Calculated properties

Task: estimate the DFT (r2SCAN) result for Al0.42Mg0.24Hf0.22Y0.12O1.49 glass (remark: a learned potential made the glass).
Answer: dielectric constant κ (static) 13.535

Q: What does DFT (r2SCAN) give for Ta0.58Pb0.36Nb0.06O1.96 glass (remark: a learned potential made the glass)?
A: The dielectric constant κ (static) is 20.345.

Task: estimate the DFT (r2SCAN) result for silicon aluminum oxynitride glass (Si0.73Al0.27O1.012N0.569) (remark: a learned potential made the glass).
Answer: dielectric constant κ (static) 6.527

Task: estimate the DFT (r2SCAN) result for SiGeOx glass (Si:Ge = 54:46) (remark: a learned potential made the glass).
Answer: dielectric constant κ (static) 4.424

Task: estimate the DFT (r2SCAN) result for amorphous Ga28Sb15Ge14Te43 (remark: a learned potential made the glass).
Answer: dielectric constant κ (static) 22.656

Task: estimate the DFT (r2SCAN) result for Y0.65Zr0.35O1.68 glass (remark: a learned potential made the glass).
Answer: dielectric constant κ (static) 21.101

Task: estimate the DFT (r2SCAN) result for Te0.46Ge0.27Se0.27 glass (remark: a learned potential made the glass).
Answer: dielectric constant κ (static) 15.827

Task: estimate the DFT (r2SCAN) result for amorphous Ge37Si18Se45 (remark: a learned potential made the glass).
Answer: dielectric constant κ (static) 13.551

Q: What does DFT (r2SCAN) give for a-Hf0.52Si0.26La0.22Ox (remark: a learned potential made the glass)?
A: The dielectric constant κ (static) is 15.962.

Q: What does DFT (r2SCAN) give for Zr0.7Al0.12Nb0.1Si0.08O1.99 glass (remark: a learned potential made the glass)?
A: The dielectric constant κ (static) is 20.696.

Q: What does DFT (r2SCAN) give for aluminum lanthanum hafnium oxynitride glass (Al0.46La0.3Hf0.24O0.986N0.423) (remark: a learned potential made the glass)?
A: The dielectric constant κ (static) is 18.625.

Q: What does DFT (r2SCAN) give for Y0.33Ti0.28Si0.2Ta0.19O1.93 glass (remark: a learned potential made the glass)?
A: The dielectric constant κ (static) is 17.358.

Q: What does DFT (r2SCAN) give for amorphous In71Zn18Ga11 oxide (remark: a learned potential made the glass)?
A: The dielectric constant κ (static) is 15.335.

Q: What does DFT (r2SCAN) give for amorphous Ta51Zr49 oxide (remark: a learned potential made the glass)?
A: The dielectric constant κ (static) is 20.087.

Task: estimate the DFT (r2SCAN) result for Ti0.6Al0.16Te0.24O1.92 glass (remark: a learned potential made the glass).
Answer: dielectric constant κ (static) 24.374

Q: What does DFT (r2SCAN) give for aluminum lanthanum oxynitride glass (Al0.5La0.5O0.614N0.59) (remark: a learned potential made the glass)?
A: The dielectric constant κ (static) is 20.697.

Q: What does DFT (r2SCAN) give for Ga0.61In0.15Zn0.13Si0.11O1.49 glass (remark: a learned potential made the glass)?
A: The dielectric constant κ (static) is 10.626.

Task: estimate the DFT (r2SCAN) result for Hf0.8Y0.11Mg0.09Ox glass (remark: a learned potential made the glass).
Answer: dielectric constant κ (static) 17.365

Q: What does DFT (r2SCAN) give for Si0.62Li0.2P0.13Mg0.05O1.72 glass (remark: a learned potential made the glass)?
A: The dielectric constant κ (static) is 5.016.

Task: estimate the DFT (r2SCAN) result for amorphous In36Zn35Ge29 oxide (remark: a learned potential made the glass).
Answer: dielectric constant κ (static) 13.151

Task: estimate the DFT (r2SCAN) result for La0.36Ge0.09Te0.55O1.82 glass (remark: a learned potential made the glass).
Answer: dielectric constant κ (static) 17.268

Q: What does DFT (r2SCAN) give for SiBH glass (atomic ratio Si:B:H = 6:69:25, mass density 1.876 g cm⁻³) (remark: a learned potential made the glass)?
A: The dielectric constant κ (static) is 11.457.

Task: estimate the DFT (r2SCAN) result for amorphous Hf59Zr21Y20 oxide (remark: a learned potential made the glass).
Answer: dielectric constant κ (static) 19.524

Q: What does DFT (r2SCAN) give for Si0.34Ge0.33Se0.33 glass (remark: a learned potential made the glass)?
A: The dielectric constant κ (static) is 13.124.